With rev-vdW-DF2, we obtain for the reaction N2* → 2 N* on Mo/Si-terminated tetragonal MoSi2(110) a N–N distance at the transition state (breaking bond) of 1.88 Å, a ν‡ (magnitude of the imaginary frequency, fixed slab) of 503 cm-1, a net Bader charge on the adsorbate in the activated complex of -2.52 e and an E_ZPE(TS) − E_ZPE(IS) of -0.06 eV.